Mg2CdZnO4 (P3m1), +4.5% shear strain between [1-100] and [0001] by PBE0@PBE -> calculated band gap 3.13 eV